When GaPtLa [Pnma] is calculated with r2SCAN, the per cent change in a-axis length for a unit-cell volume change of 1 per cent is 0.46, the Δb/b (%) per 1% ΔV/V is 0.23 and the percent change in lattice parameter c per 1% change in volume is 0.31.
When Pd2Si [P-62m] is calculated with r2SCAN, the per cent change in a-axis length for a unit-cell volume change of 1 per cent is 0.22 and the percent change in lattice parameter c per 1% change in volume is 0.56.
We ran r2SCAN on Ba2TbNbO6 [I4/m] and found that its per cent change in a-axis length for a unit-cell volume change of 1 per cent is 0.36 and its percent change in lattice parameter c per 1% change in volume is 0.27.
We ran r2SCAN on V3N2 [R-3c] and found that its per cent change in a-axis length for a unit-cell volume change of 1 per cent is 0.34 and its percent change in lattice parameter c per 1% change in volume is 0.32.
When Ru3W [P63/mmc] is calculated with r2SCAN, the per cent change in a-axis length for a unit-cell volume change of 1 per cent is 0.35 and the percent change in lattice parameter c per 1% change in volume is 0.30.
When Hf2CN4 [P-3m1] is calculated with r2SCAN, the per cent change in a-axis length for a unit-cell volume change of 1 per cent is 0.37 and the percent change in lattice parameter c per 1% change in volume is 0.26.
We ran r2SCAN on SrNb2O6 [P21/c] and found that its per cent change in a-axis length for a unit-cell volume change of 1 per cent is 0.47, its Δb/b (%) per 1% ΔV/V is 0.28 and its percent change in lattice parameter c per 1% change in volume is 0.26.
We ran r2SCAN on PrPt3B [P4mm] and found that its per cent change in a-axis length for a unit-cell volume change of 1 per cent is 0.32 and its percent change in lattice parameter c per 1% change in volume is 0.36.